compound; space group; functional; remark; net spin moment [Bohr magnetons per atom]
cubic BiGaO3; Pm-3m; r2SCAN; -; 0.00
hexagonal Fe2GaC; P63/mmc; r2SCAN; -; 0.00
monoclinic Sc3ZrN; Cm; r2SCAN; the magnetic order is undecided; 0.19
SnGeSiS6; P6322; r2SCAN+rVV10; -; 0.00
FeScSe3; C2/m; r2SCAN+rVV10; the magnetic order is undecided; 0.01
cubic Sc2RuAl; Fm-3m; r2SCAN; -; 0.00
triclinic GdLuY2RuBr5; P1; r2SCAN+U; the magnetic order is undecided; 0.35
triclinic ordered Sn0.75Si0.25; P-1; r2SCAN; -; 0.00
trigonal Lu2RuO6; P321; r2SCAN; -; 0.22
hexagonal NiFeAl2S5; P63mc; r2SCAN+rVV10; the magnetic order is undecided; 0.22
Co2IrSb; I-4m2; r2SCAN; -; 0.61
tetragonal Ga3N2; I-4m2; r2SCAN; -; 0.00
hexagonal InGe3N3; P63mc; r2SCAN; -; 0.00
tetragonal FeNi5Ge2; I41/amd; r2SCAN; -; 0.45
trigonal CaZrO; P3m1; r2SCAN; the magnetic order is undecided; 0.00
rhombohedral Mg6Bi3Sb; R-3; r2SCAN; -; 0.00
orthorhombic PdTiO2; Pmm2; r2SCAN+U; the magnetic order is undecided; 0.03
rhombohedral Li4O3; R3m; r2SCAN; -; 0.01
cubic SrH2; Fm-3m; r2SCAN; -; 0.00
hexagonal BiCoGaO6; P6322; r2SCAN+U+rVV10; -; 0.00
Sc2Te2S; C2/c; r2SCAN+rVV10; -; 0.00
monoclinic La3Si3Sb; C2/m; r2SCAN; the magnetic order is undecided; 0.04
tetragonal CuFeNbO6; P42nm; r2SCAN+U; the magnetic order is undecided; 0.00
Sn2NbSiS6; C2; r2SCAN+rVV10; -; 0.00
monoclinic NiSc2Se5; P21/m; r2SCAN+rVV10; -; 0.00
tetragonal NiScSe; P4/nmm; r2SCAN+rVV10; -; 0.00
tetragonal Ti3OsIr; I4mm; r2SCAN; -; 0.00
monoclinic CoBTe3; C2/m; r2SCAN+rVV10; -; 0.00
monoclinic ZnSnSiO5; C2/c; r2SCAN+rVV10; -; 0.00
tetragonal Ta4Si; P42/m; r2SCAN; -; 0.00
Ge2MoN4; P63/mmc; r2SCAN; -; 0.00
BaTi2O4; Pnma; r2SCAN+U; -; 0.00